Computed values

orthorhombic Ga₃Al [Cmmm], (021) surface plane, outermost layer Ga₃Al, subsurface Ga₃Al by r²SCAN => outward relaxation of surface Ga atoms relative to the slab center -0.07 Å, outward relaxation of surface Al atoms relative to the slab center -0.23 Å
monoclinic BaWS₄ [P2₁/c], (011) surface plane, outermost layer S, subsurface S, Ba, W and S by r2SCAN+rVV10 => outward relaxation of surface S atoms relative to the slab center -0.04 Å
G-phase Ti₆Ni₇Al₁₆, (100) surface plane, outermost layer a half layer of Ni, subsurface Ti by r²SCAN => outward relaxation of surface Ni atoms relative to the slab center -0.49 Å
tetragonal K₂PdBr₄ [P4/mmm], (110) surface plane, outermost layer a half layer of K, subsurface Br by r2SCAN+rVV10 => outward relaxation of surface K atoms relative to the slab center -0.36 Å
rock-salt InSe [Fm-3m], (110) surface, ending in InSe over InSe by r²SCAN => outward relaxation of surface In atoms relative to the slab center 0.34 Å, outward relaxation of surface Se atoms relative to the slab center -0.38 Å
triclinic C₂₀H₁₂FeN₈Pd [P1̄], (110) surface plane, outermost layer N (out of C₂HN), subsurface H, H, C₂H (out of C₂HN) and C by r2SCAN+rVV10 => outward relaxation of surface N atoms relative to the slab center -0.61 Å
monoclinic MgVN₂ [P2/c], (101̄) surface plane, outermost layer MgVN₂, subsurface MgVN₂ by r²SCAN => outward relaxation of surface N atoms relative to the slab center 0.02 Å, outward relaxation of surface Mg atoms relative to the slab center 0.03 Å, outward relaxation of surface V atoms relative to the slab center -0.22 Å
monoclinic BaSiO₃ [C2/c], (110) surface plane, outermost layer a half layer of Ba, subsurface O, O, Ba and Si by r²SCAN => outward relaxation of surface Ba atoms relative to the slab center -0.20 Å
tetragonal AgPdAuF₆ [P4₂nm], (100) surface plane, outermost layer F, subsurface 2 F by r²SCAN => outward relaxation of surface F atoms relative to the slab center -0.03 Å
hexagonal Ni₂Ta₉S₆ [P6̄2m], (101̄0) surface plane, outermost layer a half layer of TaS₂, subsurface Ta by r²SCAN => outward relaxation of surface Ta atoms relative to the slab center -0.31 Å
orthorhombic PbO₂ [Pnma], (100) surface plane, outermost layer O, subsurface O and Pb by r²SCAN => outward relaxation of surface O atoms relative to the slab center -0.05 Å
trigonal InAlVF₆ [P312], (112̄0) surface plane, outermost layer F, subsurface F and F by r2SCAN+U => outward relaxation of surface F atoms relative to the slab center -0.21 Å
rhombohedral Ho₇PtI₁₂ [R3̄], (112̄0) surface plane, outermost layer I, subsurface I by r2SCAN+rVV10 => outward relaxation of surface I atoms relative to the slab center -0.06 Å
hexagonal Ir₂Al₅ [P6₃/mmc], (0001) surface plane, outermost layer a half layer of Al, subsurface 3 Al by r²SCAN => outward relaxation of surface Al atoms relative to the slab center -0.04 Å
Na3Ca3GaP4 [P63mc], (11-20) surface, ending in Na (out of NaCaP) over CaP (out of NaCaP) and NaCaGaP2 by r²SCAN => outward relaxation of surface Na atoms relative to the slab center -0.14 Å
rock-salt CrN [Fm3̄m], (210) surface plane, outermost layer CrN, subsurface CrN by r²SCAN => outward relaxation of surface N atoms relative to the slab center -0.06 Å, outward relaxation of surface Cr atoms relative to the slab center -0.15 Å
SrNiGe2 [Cmcm], (001) surface, ending in SrNiGe2 over SrNiGe2 by r²SCAN => outward relaxation of surface Sr atoms relative to the slab center 0.16 Å, outward relaxation of surface Ni atoms relative to the slab center -0.10 Å, outward relaxation of surface Ge atoms relative to the slab center 0.04 Å
tetragonal Y₅MgZn₄ [P4/mmm], (101) surface plane, outermost layer YZn, subsurface YZn and YMg by r²SCAN => outward relaxation of surface Y atoms relative to the slab center -0.13 Å, outward relaxation of surface Zn atoms relative to the slab center -0.11 Å
Ca2Ni3 [Cmce], (001) surface, ending in half a plane of Ni over Ca by r²SCAN => outward relaxation of surface Ni atoms relative to the slab center -0.23 Å
hexagonal CaAuSb [P6₃mc], (101̄0) surface plane, outermost layer AuSb, subsurface 2 Ca by r²SCAN => outward relaxation of surface Au atoms relative to the slab center -0.33 Å, outward relaxation of surface Sb atoms relative to the slab center 0.12 Å
monoclinic MgGe(PO₄)₂ [C2/m], (101̄) surface plane, outermost layer O, subsurface 3 O by r²SCAN => outward relaxation of surface O atoms relative to the slab center 0.41 Å
monoclinic La₅Au₂ [C2/c], (001) surface plane, outermost layer La, subsurface Au by r²SCAN => outward relaxation of surface La atoms relative to the slab center -0.35 Å
Pd5GaAs [P4/mmm], (100) surface, ending in half a plane of Pd2Ga over Pd3As by r²SCAN => outward relaxation of surface Pd atoms relative to the slab center -0.12 Å, outward relaxation of surface Ga atoms relative to the slab center -0.28 Å
rhombohedral TaSe₂ [R3̄m], (011̄11) surface plane, outermost layer Se, subsurface Se, Ta and Se by r2SCAN+rVV10 => outward relaxation of surface Se atoms relative to the slab center -0.45 Å